At the PET-OMAD-S (machine-learned potential) level, monoclinic NbW3 [P2/m] shows a lowest ω_opt(Γ) (< 0 if imaginary) of 138.4 1/cm.
According to PBE, monoclinic ordered Sn0.125Si0.875C [Pm] has a lowest ω_opt(Γ) (< 0 if imaginary) of 120.8 1/cm, an average ε∞ of 7.510 and a n_avg (long-wavelength limit, mean over directions) of 2.740.
According to GFN1-xTB (tight binding), a 2D sheet of TiSe2 has a lowest ω_opt(Γ) (< 0 if imaginary) of 143.7 1/cm.
According to SevenNet-0 (machine-learned potential), monoclinic Y2Al3BN6 [Cm] has a lowest ω_opt(Γ) (< 0 if imaginary) of -531.6 1/cm.
According to PBE+D3, β-CuCl has a lowest ω_opt(Γ) (< 0 if imaginary) of 36.57 1/cm.
At the PBEsol level, Ga3PAs2 [Imm2] (on the lattice of In3PAs2) shows a lowest ω_opt(Γ) (< 0 if imaginary) of 80.79 1/cm.
According to PET-OMat-S (machine-learned potential), B2 TiFe ((001) in-plane biaxial strain of +3.6%) has a lowest ω_opt(Γ) (< 0 if imaginary) of 206.5 1/cm.
At the PBE level, HgZnSSe [R3m] (+2% biaxial strain in the (0001) plane) shows a lowest ω_opt(Γ) (< 0 if imaginary) of 35.16 1/cm.
According to PBEsol, hexagonal ReO3 [P6_322] ((0001) in-plane biaxial strain of -1.5%) has a lowest ω_opt(Γ) (< 0 if imaginary) of 191.7 1/cm.
According to SevenNet-l3i5 (machine-learned potential), Cr2CoTl [Fm-3m] has a lowest ω_opt(Γ) (< 0 if imaginary) of -73.31 1/cm.
According to MACE-MPA-0+D3(BJ) (machine-learned potential), rhombohedral ordered Al1.5Ga0.5Se3 [R3] has a lowest ω_opt(Γ) (< 0 if imaginary) of 71.56 1/cm.
According to PBEsol, orthorhombic ordered Ti0.5Zr0.5O2 [Cmmm] (with the lattice vectors of HfZrO4) has a lowest ω_opt(Γ) (< 0 if imaginary) of -288.2 1/cm.
At the GFN1-xTB (tight binding) level, trigonal ordered Ga0.5Al0.5P [P3m1] shows a lowest ω_opt(Γ) (< 0 if imaginary) of 81.55 1/cm.
At the PET-OMat-S (machine-learned potential) level, cubic RuTe2 [Pa-3] ((001) in-plane biaxial strain of +1%) shows a lowest ω_opt(Γ) (< 0 if imaginary) of 89.98 1/cm.
At the PBE level, ZrNbN2 [P-6m2] shows a lowest ω_opt(Γ) (< 0 if imaginary) of 155.1 1/cm.
At the LDA level, orthorhombic ordered Ge0.875Si0.125 [Pmm2] ((100) in-plane biaxial strain of -3%) shows a lowest ω_opt(Γ) (< 0 if imaginary) of 73.24 1/cm.